Computed values

We ran r2SCAN meta-GGA on a neutral Te vacancy in Mn$_3$Si$_2$Te$_6$ (P-31c) (44-atom cell, from the pure elements) (remark: not the ground state) and found that its E$_f$ is 1.89 eV. We ran GGA-PBEsol on the La$_2$Ni$_2$Ga (100) surface (P4/mbm) (10.8 Å film) and found that its calculated band gap is 0.00 eV. We ran N12 on the ordered Mg$_{0.5}$Hg$_{0.5}$Te (110) surface (I-42d) (6.8 Å film) and found that its valence band maximum below the vacuum level is 5.05 eV. We ran HSE06 hybrid DFT on the ordered ZnS$_{0.4}$Se$_{0.2}$Te$_{0.4}$ (11-20) surface (R3m) (6.0 Å film) and found that its surface energy is 0.28 J/m². We ran r2SCAN meta-GGA on the MoIr$_3$Al$_2$ (110) surface (P4/mmm) (8.1 Å film) and found that its work function Φ is 4.87 eV. We ran GGA-PBEsol on Ru$_4$FeAl$_5$ (P4/mmm) and found that its transverse acoustic velocity v$_T$ in polycrystalline form is 3.806 km/s and its Θ$_D$ (elastic) is 537.9 K. We ran HSE06 hybrid DFT on Sb incorporated on the Sn sublattice in CoSn$_2$ (I4/mcm) (6.25% Sb) and found that its near-Fermi-level density of states (DOS, window half-width ≈ 0.4 eV) is 0.338 states/eV per atom. We ran r2SCAN+D3(BJ) on a sheet of TaGeTe4 (Cmc21) (1 layer) and found that its work function Φ is 4.50 eV. We ran GGA-PBEsol on LaYbSeS2 (Cmc21) and found that its bulk modulus K is 78 GPa. When Pb incorporated on the Al sublattice in BeGaAlSe$_4$ (I-4) (1 in 8) is calculated with r2SCANh (remark: doubtful), the total spin moment m$_s$ of the cell is 1 Bohr magnetons. When Ca$_3$Hf$_2$SnN$_6$ (C2/m) is calculated with LAK, the hole eff. mass (directional harmonic avg.) is 0.499 mₑ. When the SrWO$_4$ (110) surface (Cmc2$_1$) (11.2 Å film) is calculated with optB88-vdW (remark: doubtful: the cells may differ in a second way, such as a distortion that only some of them made, so their differences needn't come from the stated change), the valence band maximum below the vacuum level is 6.35 eV. When a neutral Ir vacancy in CaFeIrP$_2$ (I-4m2) (25-atom cell) is calculated with HSE06 hybrid DFT, the near-Fermi-level density of states (DOS, window half-width ≈ 0.4 eV) is 0.275 states/eV per atom. We ran r2SCAN meta-GGA on the (100) surface of Rb2AgAuH6 (I4/mmm) (8.7 Å film) and found that its surface energy is 0.19 J/m². When the NiV$_2$O$_6$ (001) surface (C2/c) (8.0 Å film) is calculated with HSE06 hybrid DFT, the conduction band minimum below the vacuum level is 5.23 eV. When the TaNb$_2$Mo$_3$ (010) surface (Amm2) (9.6 Å film) is calculated with r2SCAN meta-GGA, the near-Fermi-level density of states (DOS, window half-width ≈ 0.2 eV) is 0.978 states/eV per atom. When As substituting for Sb (site 3 of 7) in In2Ga2Al3Sb7 (P1) (1 in 14) is calculated with HSE06 hybrid DFT (remark: doubtful: it includes the strain energy of another functional's geometry), the ΔE$_{sub}$ is -0.28 eV. We ran GGA-PBEsol on the Sr$_2$Bi$_3$ (001) surface (Pnna) (6.6 Å film) and found that its surface energy is 0.70 J/m². When the BaSr$_2$Pd$_2$ (110) surface (Cmc2$_1$) (13.2 Å film) is calculated with HSE06 hybrid DFT, the calculated band gap is 0.00 eV. We ran GGA-PBEsol on the Au$_5$Zn$_2$Ga$_2$ (110) surface (C2/m) (7.8 Å film) and found that its surface energy is 0.69 J/m². When RhMn$_3$Te$_8$ (R-3m) is calculated with rVV10, the magnetization M is 0.71 μB/atom. We ran GGA-PBEsol on Mg$_2$CdSe$_2$Te (Cm) and found that its calculated largest energy gap near the Fermi level is 1.781 eV and its calculated HOMO-LUMO gap is 1.781 eV. When the LaSnSe (100) surface (I4/mmm) (4.2 Å film) is calculated with DFT-LDA, the calculated band gap is 0.00 eV. We ran PET-OMat-S (machine-learned potential) on GeSi$_2$ (I4$_1$/amd) and found that its volume is 21.4 A^3/atom. We ran HSE06 hybrid DFT on Sn$_2$TiTe$_6$ (P-31m) and found that its calculated band gap is 0.00 eV. We ran SevenNet-l3i5 (machine-learned potential) on Hf$_2$MnB$_2$ (P4/mbm) and found that its volume is 12.5 A^3/atom. We ran r2SCAN+D3(BJ)+SOC on V$_2$Te$_3$ (C2/m) and found that its near-Fermi-level density of states (DOS, window half-width ≈ 0.2 eV) is 0.551 states/eV per atom. When B incorporated on the C sublattice in CaC2-type YC$_2$ (1 in 16) is calculated with r2SCAN meta-GGA, the near-Fermi-level density of states (DOS, window half-width ≈ 0.4 eV) is 0.246 states/eV per atom. We ran r2SCAN+rVV10 on ordered Mg$_{0.8}$Zn$_{0.2}$S$_{0.2}$Se$_{0.8}$ (P1) and found that its formation energy is -1.36 eV/atom. We ran r2SCAN meta-GGA on the (001) surface of Mo2VO6 (P42/mnm) (4.2 Å film) and found that its valence band maximum below the vacuum level is 5.15 eV. We ran GGA-PBEsol on Ge incorporated on the Si sublattice in NbNi$_9$Si$_2$ (P4/mmm) (1 in 8) and found that its near-Fermi-level density of states (DOS, window half-width ≈ 0.4 eV) is 0.521 states/eV per atom. When Co3Cu (Pmmn) is calculated with r2SCAN meta-GGA, the magnetization M is 1.40 μB/atom.